Sb2Te3, sheet, +2% uniaxial strain in its plane, at right angles to a shortest lattice vector by DFT-LDA => electron affinity 4.3 eV
Sn2GeCdO4, sheet by GGA-PBEsol (remark: doubtful) => electron affinity 3.1 eV
WSeS, sheet, +2.25% uniaxial strain along a shortest lattice vector, other dimensions held by LAK (remark: doubtful) => electron affinity 3.7 eV
CrOBr, sheet, +1.5% biaxial strain in its plane by PBE+U => electron affinity 5.2 eV
ordered Hf0.5Ti0.5S2, sheet, +3% biaxial strain in its plane by GGA-PBE => electron affinity 5.7 eV
WSTe, sheet by HSE (remark: doubtful) => electron affinity 2.8 eV
Ca2ZnCl6, sheet by HSE06@PBE => electron affinity 3.2 eV
Sb4S3SeTe2, sheet by HSE (remark: doubtful) => electron affinity 4.4 eV
Bi2Sb2Te3Se3, sheet, +0.8% biaxial strain in its plane by GGA-PBEsol => electron affinity 5.0 eV
BiSb5Se3Te6, sheet, -0.75% uniaxial strain along a shortest lattice vector by GGA-PBEsol => electron affinity 4.4 eV
Bi2In2SeTe5, sheet by GGA-PBEsol (remark: doubtful) => electron affinity 4.6 eV
W2MoS6, sheet by HSE => electron affinity 3.7 eV